Computed values

tetragonal CuAlGeSe4 (110) surface (space group #82), outermost layer half a layer of AlSe2, subsurface Se, from the bulk band edges | HSE06 | E_vac − E_CBM: 4.7 eV
ZnO, lithium in an interstitial position | r2SCAN with HSE06 band edges | (+1/0) donor level below the conduction band: 0.03 eV; vs experimental value: ZnO (P63mc): defect level below the conduction band = 0.05 eV (for Li, donor, interstitial)
monoclinic ZrSeS2 (001) surface (space group #11), outermost layer 2 S, subsurface Zr, from the bulk band edges | HSE06 | E_vac − E_CBM: 4.5 eV
cubic CaCu3O4 (111) surface (space group #223), outermost layer half a layer of Ca, subsurface Cu3O4 | r2SCAN | direction-averaged surface stress (tensile positive): 1.1 N/m
Ba3Lu2O6 (space group I4/mmm), (103) surface, ending in Ba over 2 O | r2SCAN | Ba surface-atom displacement along the outward normal, referenced to the slab center: -0.39 angstrom
triclinic TaS2BrCl (space group #2) | r2SCAN+rVV10 | exfoliation energy: 15.0 meV/Å² | exfoliation energy E_exf: 54 meV atom⁻¹ | monolayer ionization energy: 5.62 eV
cubic InAl3P4 (space group #215), phosphorus-on-indium antisite | r2SCAN with HSE06 band edges | zero-phonon line energy E_ZPL for capture of a hole by the defect with charge +1: 1.21 eV | relaxation energy for hole capture in charge state +1: 0.24 eV | mean phonon energy Eph for capture of a hole by the +1 charge state: 39 meV | lower limit on the Huang–Rhys factor for hole capture by a center of charge +1: 6.1 | classical barrier ΔEb for non-radiative hole capture in the +1 charge state: 0.98 eV | emission peak energy for radiative hole capture in charge state +1: 0.97 eV
monoclinic AuGa5Te8 (100) surface (space group #5), outermost layer half a layer of Te, subsurface Ga, from the bulk band edges | r2SCAN+rVV10 | IP: 5.0 eV